{"formula": "4H-SiC", "case": "Mo interstitial, 4H polytype, charge +3, spin 3/2, about C3v symmetry, nucleus: Si with 4 C at 1.84 to 1.99 Å and 1 Mo at 2.55 Å, 2.55 Å from the atom with the most spin, mean of 3 alike", "xc": "PBEsol on HSE06 geometries", "remark": "the ground state is unsure; the isotropic part lacks core polarization", "A_iso(²⁹Si) [MHz]": 1.17, "axial spin-dipolar term b of the ²⁹Si A-tensor (A∥ = a_iso + 2b) [MHz]": 0.17}
{"formula": "diamond cubic Si", "case": "Co interstitial neighboring substitutional In, charge 0, spin 1, about C3v symmetry, nucleus: Si with 4 Si at 2.36 to 2.39 Å and 1 Co at 2.73 Å, 2.73 Å from the atom with the most spin, mean of 3 alike", "xc": "DD-PBE0 on HSE06 geometries", "remark": "the isotropic part lacks core polarization", "A_iso(²⁹Si) [MHz]": -8.77, "axial spin-dipolar term b of the ²⁹Si A-tensor (A∥ = a_iso + 2b) [MHz]": 0.73}
{"formula": "ferroelectric orthorhombic HfO2", "case": "Si incorporated on the Hf sublattice neighboring C incorporated on the O sublattice, charge +1, spin 1/2, on the O site with 4 Hf at a mean 2.18 Å, about C1 symmetry, nucleus: Si with 3 O at 1.66 to 1.68 Å and 1 C at 1.85 Å, part of the defect, 1.85 Å from the atom with the most spin", "xc": "PBEsol on HSE06 geometries", "remark": "the electron may be partly the host's own; the isotropic part lacks core polarization", "A_iso(²⁹Si) [MHz]": 28.3, "axial spin-dipolar term b of the ²⁹Si A-tensor (A∥ = a_iso + 2b) [MHz]": -2.91}
{"formula": "α-quartz GeO2", "sg": "P3121, no. 152", "case": "Si incorporated on the Ge sublattice neighboring Hf incorporated on the Ge sublattice, charge +1, spin 1/2, about C1 symmetry, nucleus: Si with 4 O at 1.59 to 1.69 Å, part of the defect, 1.69 Å from the atom with the most spin", "xc": "PBEsol on HSE06 geometries", "remark": "HSE06, which gave the structure, may spread the hole too far; the isotropic part lacks core polarization", "A_iso(²⁹Si) [MHz]": 18.7, "axial spin-dipolar term b of the ²⁹Si A-tensor (A∥ = a_iso + 2b) [MHz]": 0.21}
{"formula": "Si2N2O", "sg": "Cmc21", "case": "Mn on Si's site, charge -1, spin 2, about C1 symmetry, nucleus: Si with 1 O at 1.64 Å and 3 N at 1.68 to 1.74 Å, 3.0 Å from the atom with the most spin", "xc": "HSE06", "remark": "the isotropic part lacks core polarization", "A_iso(²⁹Si) [MHz]": -3.79, "axial spin-dipolar term b of the ²⁹Si A-tensor (A∥ = a_iso + 2b) [MHz]": -0.60}
{"formula": "HfSiO4", "sg": "I41/amd, no. 141", "case": "Ti incorporated on the Hf sublattice neighboring P incorporated on the Si sublattice, charge 0, spin 1/2, about C2v symmetry, nucleus: Si with 4 O at 1.63 Å, 3.5 Å from the atom with the most spin, mean of 2 alike", "xc": "r2SCAN on HSE06 geometries", "remark": "the isotropic part lacks core polarization", "A_iso(²⁹Si) [MHz]": -6.07, "axial spin-dipolar term b of the ²⁹Si A-tensor (A∥ = a_iso + 2b) [MHz]": -0.62}
{"formula": "β-Si3N4", "sg": "P63/m", "case": "Ge on Si's site next to Ge on Si's site, charge -1, spin 1/2, about C1 symmetry, nucleus: Si with 4 N at 1.66 to 1.74 Å, 3.07 Å from the atom with the most spin", "xc": "HSE06", "remark": "this charge is never the stable one; the isotropic part lacks core polarization", "A_iso(²⁹Si) [MHz]": -40.8, "axial spin-dipolar term b of the ²⁹Si A-tensor (A∥ = a_iso + 2b) [MHz]": -4.56}
{"formula": "w-AlN", "case": "vacant N site neighboring Si incorporated on the Al sublattice, charge +1, spin 1/2, about Cs symmetry, nucleus: Si with 3 N at 1.79 to 1.80 Å, part of the defect and with the most spin", "xc": "DD-PBE0 on HSE06 geometries", "remark": "the isotropic part lacks core polarization", "A_iso(²⁹Si) [MHz]": -682, "axial spin-dipolar term b of the ²⁹Si A-tensor (A∥ = a_iso + 2b) [MHz]": -39.6}
{"formula": "zinc-blende Si0.5Ge0.5", "case": "vacant Si site neighboring Sn incorporated on the Ge sublattice, an ordered alloy, charge +1, spin 1/2, about Cs symmetry, nucleus: Si with 3 Ge at 2.39 to 2.44 Å and 1 Sn at 2.68 Å, 5.86 Å from the atom with the most spin", "xc": "PBEsol on HSE06 geometries", "remark": "sensitive to the k-mesh; the isotropic part lacks core polarization", "A_iso(²⁹Si) [MHz]": -37.7, "axial spin-dipolar term b of the ²⁹Si A-tensor (A∥ = a_iso + 2b) [MHz]": -6.73}
{"formula": "ZrSiO4", "sg": "I41/amd, no. 141", "case": "vacant Si site neighboring F incorporated on the O sublattice, charge 0, spin 1/2, about Cs symmetry, nucleus: Si with 4 O at 1.62 to 1.63 Å, 3.38 Å from the atom with the most spin", "xc": "DD-PBE0 on HSE06 geometries", "remark": "the isotropic part lacks core polarization", "A_iso(²⁹Si) [MHz]": 0.19, "axial spin-dipolar term b of the ²⁹Si A-tensor (A∥ = a_iso + 2b) [MHz]": -0.38}
{"formula": "alpha-quartz SiO2", "sg": "P3221", "case": "Zr on Si's site next to interstitial Na, charge 0, spin 1/2, about C1 symmetry, nucleus: Si with 4 O at 1.58 to 1.63 Å, 3.32 Å from the atom with the most spin", "xc": "r2SCAN on HSE06 geometries", "remark": "this charge is never the stable one; the isotropic part lacks core polarization", "A_iso(²⁹Si) [MHz]": -5.55, "axial spin-dipolar term b of the ²⁹Si A-tensor (A∥ = a_iso + 2b) [MHz]": -0.66}